Computed values

| Compound | Space group | Theory | Result |
|---|---|---|---|
| L12 NbRu3 | Pm-3m | GGA-PBE | elastic constant C44 174.0 GPa; Hill-averaged Poisson ratio 0.295; longitudinal sound speed in the polycrystalline material 6.363 km/s; transverse sound velocity v_t of the polycrystalline aggregate 3.429 km/s; Debye temperature Θ_D from the average sound velocity 464.0 K |
| CuAgBrI | R3m | MACE-MPA-0 (machine-learned potential) | elastic constant C44 6.69 GPa; Hill-averaged Poisson ratio 0.389; longitudinal sound speed in the polycrystalline material 2.907 km/s; transverse sound velocity v_t of the polycrystalline aggregate 1.237 km/s; Debye temperature Θ_D from the average sound velocity 134.6 K |
| ordered ZnS0.6Se0.4 | I-4m2 | PET-OMat-S (machine-learned potential) | elastic constant C44 41.57 GPa; Hill-averaged Poisson ratio 0.291; longitudinal sound speed in the polycrystalline material 4.820 km/s; transverse sound velocity v_t of the polycrystalline aggregate 2.615 km/s; Debye temperature Θ_D from the average sound velocity 312.3 K |
| Ru2PtNi | P-6m2 | PET-OMat-S (machine-learned potential) | elastic constant C44 82.72 GPa; Hill-averaged Poisson ratio 0.331; longitudinal sound speed in the polycrystalline material 5.347 km/s; transverse sound velocity v_t of the polycrystalline aggregate 2.687 km/s; Debye temperature Θ_D from the average sound velocity 375.7 K |
| PbCdTe2 | R-3m | GGA-PBE | elastic constant C44 19.30 GPa; Hill-averaged Poisson ratio 0.320; longitudinal sound speed in the polycrystalline material 2.966 km/s; transverse sound velocity v_t of the polycrystalline aggregate 1.526 km/s; Debye temperature Θ_D from the average sound velocity 160.4 K |
| CaMgS2 | P4/mmm | PET-MAD-S 1.6 (machine-learned potential) | elastic constant C44 40.20 GPa; Hill-averaged Poisson ratio 0.221; longitudinal sound speed in the polycrystalline material 7.059 km/s; transverse sound velocity v_t of the polycrystalline aggregate 4.224 km/s; Debye temperature Θ_D from the average sound velocity 507.7 K |
| ordered InP0.5Sb0.5 | R3m | SevenNet-l3i5 (machine-learned potential) | elastic constant C44 17.10 GPa; Hill-averaged Poisson ratio 0.309; estimated Vickers hardness (empirical correlation) 2.854 GPa; longitudinal sound speed in the polycrystalline material 3.688 km/s; transverse sound velocity v_t of the polycrystalline aggregate 1.940 km/s; Debye temperature Θ_D from the average sound velocity 204.3 K |
| In2AlAs3 | P3m1 | PET-OMAD-S (machine-learned potential) | elastic constant C44 23.54 GPa; Hill-averaged Poisson ratio 0.293; estimated Vickers hardness (empirical correlation) 4.119 GPa; longitudinal sound speed in the polycrystalline material 4.300 km/s; transverse sound velocity v_t of the polycrystalline aggregate 2.325 km/s; Debye temperature Θ_D from the average sound velocity 259.5 K |